DFT results

DFT (r2SCAN) predicts that Ti5Si3 on Si(001) has an interface energy of 1.03 J/m².
DFT (r2SCAN) predicts that Zr3Si2 on Si(001) has an interface energy of 0.954 J/m².
DFT (r2SCAN) predicts that the Cu–Ta bimetal interface has an interfacial energy of 0.609 J/m² and an ideal work of separation of 3.53 J/m².
DFT (r2SCAN) predicts that Ru2Si deposited on AlGaSb2(110) has an interface energy of 0.831 J/m².
DFT (r2SCAN) predicts that Ga deposited on Ge(001) has an interface energy of 0.726 J/m².
DFT (r2SCAN) gives Ca5Si3 on Si(001) an interface energy of 0.267 J/m².
DFT (r2SCAN) predicts that Bi on CdSe(000-1) has an interface energy of 0.498 J/m².
DFT (r2SCAN) gives Pd2Si on BeTe(110) an interface energy of 1.21 J/m².
DFT (r2SCAN) gives TiGe2 deposited on CdSe(10-10) an interface energy of 0.586 J/m².
DFT (r2SCAN) predicts that Sb deposited on CdSe(000-1) has an interface energy of 0.331 J/m².
DFT (r2SCAN) gives Al deposited on BAs(110) an interface energy of 0.954 J/m².
DFT (r2SCAN) gives Sn deposited on Si(110) an interface energy of 0.574 J/m².